DFT results

Ga4SnO7 [Pmn21], Cl on O's site, site 4b at 0.14 0.18 0.65; r2SCAN with HSE06 band edges; transition level ε(+1/-1) measured from the VBM: 2.97 eV; transition level ε(+1/-1) measured down from the CBM: 0.93 eV